First-principles data

| Compound | Space group | System | Method | Result |
|---|---|---|---|---|
| Se3S5 | P1 | - | r2SCAN+D3(BJ) | bulk modulus 14 GPa |
| Na3InP2O8 | C2/m | tin on the phosphorus site, site fraction 1/8 | GW (G0W0@r2SCAN) | calculated gap between filled and empty levels 3.035 eV |
| LuBiO3 | Pnma | - | HSE06 | calculated widest gap near the Fermi level 4.003 eV; calculated gap between filled and empty levels 4.003 eV |
| Ca3Pt4Si2 | C2/m | - | r²SCAN | density of states within about 0.2 eV of the Fermi level 0.491 states/eV per atom |
| Ir3Rh3Ti2 | Pmmm | - | PBEsol | volume 13.9 Å³ per atom |
| (10-11)-oriented PdAu2 surface | R-3m | t_film = 3.7 Å | PET-OMat-S (machine-learned potential) | surface energy 1.14 J/m² |
| HfPdSi | Pnma | neutral palladium antisite on the silicon site, cell size N_atoms = 24 | SCAN | calculated gap between filled and empty levels 0.000 eV |
| ScPd6Pb2 | P-62m | - | r²SCAN | bulk modulus 120 GPa |
| Ni6CuAgAl4 | I4/mmm | - | r²SCAN | volume 11.9 Å³ per atom |
| Mn2Co4Ga2C | - | film with its surfaces parallel to the (101) planes, ≈8-Å-thick layer with the outermost Co substituted by Rh, indices in the ordered crystal's lattice basis | HSE06 | net magnetic moment 1.10 μB per atom |
| rhombohedral KNbO3 | - | selenium on the niobium site, site fraction 1/9 | PBEsol | net spin moment of the cell 1 μB; largest spin moment on one atom 0.137 μB |
| Ta3W2Mo | Cmmm | neutral Ta-on-W antisite (site 2 of 3), 36-atom cell | r²SCAN | mean outward shift of the defect site's first shell of neighbours 0.029 Å; largest shift of a host atom 0.030 Å |
| TiCu3Te3Se | R3m | - | LDA | density of states within about 0.4 eV of the Fermi level 0.639 states/eV per atom |
| Sc6IrRh3Sn2 | I4mm | - | SevenNet-0 (machine-learned potential) | bulk modulus 119 GPa |
| (0001)-oriented CrSi2-type NbGe2 surface | - | t_film = 6.8 Å | HSE12 | density of states within about 0.2 eV of the Fermi level 0.579 states/eV per atom |
| (11-20)-oriented CaPtAl2 surface | R3m | t_film = 6.5 Å | PBEsol | work function 3.54 eV |